DFT results

Within B3LYP, stishovite (SiO2) [P42/mnm] is found to have a formation energy of -2.7 eV per atom. In the lab, it shows a formation enthalpy of -874.4 kJ/mol, or -3.0207 eV/atom (stishovite, 298 K).
Zr3Sb4O12 [Ccc2] was studied in HSE06, where its calculated least direct gap equals 3.88 eV, its calculated band gap with spin-orbit coupling equals 3.83 eV, its density equals 5.41 g/cm³ and its energy above competing phases equals 118 meV/atom.